Computed values

crystal; case; functional; remark; spin-up minus spin-down s-electron count in the atomic PAW sphere [electrons]; p-electron spin moment of the atom within its PAW sphere [electrons]; d-orbital spin population in the atom's PAW sphere [electrons]
amorphous InGaZnO4 generated with a cooling rate of 3 K/ps; "Ga atom (neighbours O at 1.85, 1.91, 2.00, 2.01 and 2.06 Å; nearest metal In at 3.03 Å; 2.21 Å from the defect) at interstitial H (charge 0; as H on metal; nearest metals Zn at 1.8 Å, Ga at 2.2 Å, Zn at 2.4 Å, Zn at 2.6 Å and Ga at 2.7 Å)"; HSE06 on r²SCAN geometries; "a learned potential made the glass; this form is never the stable one in HSE06"; -0.005; -0.006; 0.002